Calculated properties

* HgZn$_3$Se$_2$Te$_2$ [#156], P$_{\mathrm{Se}}$ (next to 4 Zn), on 1 of 8 sublattice sites: DFT-LDA theoretical occupied-unoccupied gap 0.000 eV
* InGa$_6$As$_7$ [#44], Sn$_{\mathrm{As}}$ (site 4 of 4), on 1 of 14 sublattice sites: hybrid DFT (HSE06) theoretical occupied-unoccupied gap 0.000 eV
* Si$_8$CGe$_7$ [#8]: hybrid DFT (HSE06) theoretical occupied-unoccupied gap 0.158 eV
* Mo$_2$SnS$_6$ [#156], Sn$_{\mathrm{S}}^{0}$ (site 4 of 6), 36 atoms/cell: r2SCAN+rVV10 theoretical occupied-unoccupied gap 0.108 eV
* AgCNS [#58], Cd$_{\mathrm{Ag}}$, on 1 of 8 sublattice sites: GW (G0W0@r2SCAN) theoretical occupied-unoccupied gap 1.432 eV
* Sn7Ge9 [P3m1], neutral Sn vacancy (site 2 of 7), 48-atom cell: hybrid DFT (HSE06) theoretical occupied-unoccupied gap 0.000 eV
* Cd$_5$Zn$_3$S$_3$Se$_5$ [#156], Ga$_{\mathrm{Cd}}$ (site 1 of 5), doped with 20% gallium: optB88-vdW theoretical occupied-unoccupied gap 0.000 eV
* β-ZnP$_2$, Pd$_{\mathrm{P}}$ (site 4 of 4), doped with 6.25% palladium: DFT (PBEsol) theoretical occupied-unoccupied gap 0.000 eV
* SbSe$_2$, Bi$_{\mathrm{Sb}}$ in a sheet, on 1 of 12 sublattice sites: hybrid DFT (HSE06) theoretical occupied-unoccupied gap 0.000 eV
* RuAl2 [Fddd], Pb substituting for Ru, 1 in 8: hybrid DFT (HSE06) theoretical occupied-unoccupied gap 0.000 eV
* In$_4$Sn$_3$O$_{12}$ [#1], Mg$_{\mathrm{In}}$ (site 3 of 4), on 1 of 8 sublattice sites: r2SCAN+D3(BJ) theoretical occupied-unoccupied gap 0.389 eV
* Hf$_3$ZrS$_4$Se$_4$ [#10], V$_{\mathrm{Se}}^{0}$ (next to 1 Hf and 2 Zr), 24 atoms/cell: r2SCAN+rVV10 (remark: doubtful: the moment doesn't fit the electron count, so bands are partly filled on this k-mesh) theoretical occupied-unoccupied gap 0.000 eV
* Mg$_3$BN$_3$ [#194], Ru$_{\mathrm{Mg}}$ (4-fold site), on 1 of 18 sublattice sites: hybrid DFT (HSE06) theoretical occupied-unoccupied gap 1.795 eV, total spin magnetic moment of the cell 4 Bohr magnetons, maximum site-projected spin moment 2.866 Bohr magnetons
* Sn$_3$GeSi$_2$ [#119], V$_{\mathrm{Ge}}^{0}$, 30 atoms/cell: DFT (PBEsol) theoretical occupied-unoccupied gap 0.000 eV
* Mg$_2$HgZn$_5$S$_8$ [#156], V$_{\mathrm{Zn}}^{0}$ (site 3 of 5), 64 atoms/cell: DD-RSH-CAM theoretical occupied-unoccupied gap 0.151 eV, maximum site-projected spin moment 0.371 Bohr magnetons
* CaSb [R3m], Bi substituting for Sb (site 2 of 2), 1 in 16: hybrid DFT (HSE06) theoretical occupied-unoccupied gap 0.062 eV
* WMoSe2Te2 [P-3m1], Sb substituting for W, 1 in 6: mBEEF theoretical occupied-unoccupied gap 0.000 eV
* ZnSnSb$_2$ [#122], Y$_{\mathrm{Sn}}$, doped with 25% yttrium: DFT-LDA theoretical occupied-unoccupied gap 0.000 eV
* Cd$_4$Zn$_2$S$_5$Te [#1], N$_{\mathrm{S}}$ (site 5 of 5), on 1 of 10 sublattice sites: DFT (PBEsol) theoretical occupied-unoccupied gap 0.000 eV
* Ag2SnSe3 [Fdd2], Mn substituting for Ag (site 1 of 3), 1 in 8: hybrid DFT (HSE06) (remark: doubtful: the moment doesn't fit the electron count, so bands are partly filled on this k-mesh) theoretical occupied-unoccupied gap 0.000 eV, total spin magnetic moment of the cell 4.5 Bohr magnetons, maximum site-projected spin moment 4.390 Bohr magnetons
* Ga$_7$AlAs$_2$Sb$_6$ [#6], V$_{\mathrm{Sb}}^{0}$ (site 2 of 6), 32 atoms/cell: vdW-DF-cx theoretical occupied-unoccupied gap 0.000 eV
* ordered Ga$_{0.75}$Al$_{0.25}$Sb [#38], Pb$_{\mathrm{Ga}}$ (site 2 of 2), doped with 8.33% lead: DFT (r2SCAN) theoretical occupied-unoccupied gap 0.000 eV
* InGa3S4 [R3m], neutral In vacancy, 32-atom cell: HSE06+D3(BJ) theoretical occupied-unoccupied gap 0.000 eV, maximum site-projected spin moment 0.232 Bohr magnetons
* pyrite-type RuSe$_2$, V$_{\mathrm{Ru}}^{0}$, 24 atoms/cell: DFT-LDA theoretical occupied-unoccupied gap 0.000 eV
* Zr6CI12 [R-3]: SCAN0 theoretical occupied-unoccupied gap 1.493 eV
* Cu2HfSSe2 [P-1], neutral Xe interstitial, 24-atom cell: r2SCAN50 theoretical occupied-unoccupied gap 2.734 eV
* In$_2$GaAsSb$_2$ [#119]: DFT (r2SCAN) theoretical occupied-unoccupied gap 0.000 eV
* Sn6Ge7Si3 [Pm], neutral Ge vacancy (site 2 of 7), 32-atom cell: hybrid DFT (HSE06) theoretical occupied-unoccupied gap 0.000 eV
* Cu$_2$InGaSe$_4$ [#121], Cd$_{\mathrm{Ga}}$, on 1 of 4 sublattice sites: AM05 theoretical occupied-unoccupied gap 0.000 eV
* CrMnO$_4$ [#63], Fe$_{\mathrm{Cr}}$, on 1 of 6 sublattice sites: DFT (r2SCAN) (remark: not the ground state) theoretical occupied-unoccupied gap 0.000 eV
* GaAl$_3$PAs$_3$ [#25], P$_{\mathrm{Ga}}^{0}$, 32 atoms/cell: DSH theoretical occupied-unoccupied gap 0.708 eV
* Hf$_3$ZrS$_5$Te$_3$ [#6]: DFT (r2SCAN) theoretical occupied-unoccupied gap 0.000 eV